DFT results

Formula & Space group & Method & V/N [Å³ per atom] \\
\hline
ordered Cd$_{0.5}$Mg$_{0.5}$S$_{0.75}$Se$_{0.25}$ & Pmm2, #25 & LDA & 24.2 \\
TiNbNi & I4mm & PBEsol & 14.8 \\